Calculated properties

formula; symmetry; system; theory; remark; core-level shift of the V 2p binding energy, referenced to vanadium (V) substituting for Si in charge state +1 [eV]; initial-state component of the V 2p binding-energy shift, referenced to vanadium (V, not a vacancy) on the Si site, q = +1 [eV]; ΔEFS of the V 2p core-level binding-energy shift relative to vanadium (V) on Si's site, q = +1 [eV]
4H-carborundum; P63mc, #186; complex of vanadium at the Si position and Ge at the Si position, 4H polytype, charge +1, on the Si site with 4 C at 1.89 to 1.90 Å and the Si site with 4 C at 1.88 to 1.89 Å, atom: V with 4 C at 1.92 Å, part of the defect; r2SCAN ΔSCF; such values missed their lab check, which had only other elements; -0.01; 0.04; -0.05